Calculated properties

IrCaO3 (#182), vanadium substitutional on Ir, 1 out of 6 by PET-OMAD-S (machine-learned potential) → substitution energy E_sub -5.61 eV
ScYRb2S4 (#164), (11-20) surface plane, t_film = 5.9 Å by r²SCAN+D3(BJ)-ATM → ionization energy 4.28 eV
spinel GeCu2O4 (#141), Al substitutional on Cu, 1 out of 8 by DFT (PBEsol) (remark: doubtful: it relaxed to a cell whose proportions differ from the given one's by over 8%) → net spin magnetisation per cell 0.585 μB, highest spin moment of any atom 0.585 μB
Ag4V3 (#69) by DFT (PBEsol) (remark: doubtful: the cells may differ in a second way, such as a distortion that only some of them made, so their differences needn't come from the stated change) → electronic density of states near the Fermi level (within about 0.4 eV) 0.881 states/eV per atom